Computed values

non-crystalline InGaZnO4, O atom (bonded to 1 Ga and 2 Zn at 1.86 to 2.06 Å), defect-free, quenched sample 4; r2SCAN meta-GGA (remark: such values missed their lab check; a learned potential made the glass); C_Q (e²qQ/h) of ¹⁷O: 3.31 MHz; quadrupolar asymmetry parameter ηQ: 0.88